Computed values

At the DFT-r2SCAN level, Na3Li2VO4 (Pmn21) shows a net moment of 0.2 μB/atom.
At the DFT-PBEsol level, FeCoNi2B2 (Fmm2) (uniaxially strained by -2.4% along [010]) shows a net moment of 0.4 μB/atom.
According to optB88-vdW, CoRu2 (Fm-3m) (in the unit cell of CoCu2) has a net moment of 0.4 μB/atom.
According to DFT-PBEsol, MnGeO3 ilmenite (+2% uniaxial deformation along [0001], cell otherwise fixed) has a net moment of 0.0 μB/atom.
According to DFT-r2SCAN, A15 V3Ge (Pm-3n) (in the unit cell of V3Si) has a net moment of 0.1 μB/atom.
According to DFT-r2SCAN, NbV3S8 (C2/m) has a net moment of 0.3 μB/atom.
According to DFT-HSE06, PrVO3 (Pm-3m) has a net moment of 0.8 μB/atom.
According to DFT-r2SCAN, CuIn2SnO6 (P-6m2) has a net moment of 0.1 μB/atom.
According to DFT-PBEsol, Y2Mn2O3S3 (P-4m2) has a net moment of 0.7 μB/atom.
At the DFT-r2SCAN level, K4CoGe2O7 (P-1) shows a net moment of 0.2 μB/atom.
At the DFT-r2SCAN level, fresnoite-type Ba2VSi2O8 shows a net moment of 0.1 μB/atom.
At the DFT (LDA) level, Co3Ag (P-6m2) (in the unit cell of Co3Pd) shows a net moment of 1.1 μB/atom.
At the DFT (LDA) level, VSnTe4 (P-3m1) shows a net moment of 0.2 μB/atom.
According to DFT-PBE, L12 FePd3 (Pm-3m) has a net moment of 1.1 μB/atom. In the lab, it shows a saturation moment per atom of 1 μB (Cu3Au type, approximate value).
According to DFT-r2SCAN, tetrataenite (NiFe) (-1% (001) biaxial strain) has a net moment of 1.7 μB/atom. As measured, unstrained Fe0.5Ni0.5 (alloy, Fm-3m) has a saturation moment per atom of 1.56 μB (single crystal, 300 K, disordered, volume magnetization).
At the DFT-PBE level, MnSnSe3 (R3) (uniaxially strained by +1% along [0001]) shows a net moment of 0.7 μB/atom.
At the DFT-PBE level, FeWSn2 (P21) shows a net moment of 0.5 μB/atom.
At the DFT-PBEsol level, BaCoCO2 (P4/mmm) shows a net moment of 0.2 μB/atom.
At the DFT-PBEsol level, TiVO4 (Pc) (-1.5% (010) biaxial strain) shows a net moment of 0.2 μB/atom.
At the DFT-PBE level, HfVTiO6 (P3m1) (at 10 GPa) shows a net moment of 0.1 μB/atom.
At the DFT-PBE level, Fe4Co3Pt (Cmmm) (uniaxially strained by +1% along [010]) shows a net moment of 2.1 μB/atom.
According to DFT-PBE, alpha-MnS (Fm-3m) (remark: not the ground state) has a net moment of 2.2 μB/atom.
According to vdW-DF-cx, Fe3Co3Ni2 (Pmmm) has a net moment of 1.7 μB/atom.
At the DFT-r2SCAN level, a nanosheet of CrOI (remark: not the ground state) shows a net moment of 1.0 μB/atom.
At the vdW-DF-cx level, MoCrTe4 (P-6m2) ([11-20]–[1-100] shear strain: +1.5%) shows a net moment of 0.3 μB/atom.
According to LDA (VWN), CrTaTe4 (P2/m) (spins ferromagnetic) has a net moment of 0.4 μB/atom.
According to vdW-DF-cx, TiBiRu2O6 (R3) (+3% (11-20) biaxial strain) has a net moment of 0.1 μB/atom.
According to DFT-PBEsol, CoAg3 (Pmm2) has a net moment of 0.4 μB/atom.
According to DFT-PBE, Cs2CrCl4 (I4/mmm) ((001)-plane biaxial strain: +2%, cell clamped out of plane) has a net moment of 0.6 μB/atom.
At the DFT-PBE level, FeGe2 (Fmmm) (at 10 gigapascals) shows a net moment of 0.0 μB/atom.
At the DFT-PBEsol level, Fe2PtNi (P4mm) (uniaxially strained by +2% along [001]) shows a net moment of 1.6 μB/atom.
At the DFT-r2SCAN level, VTaO4 (P-4m2) (in the unit cell of ScTaO4) shows a net moment of 0.3 μB/atom.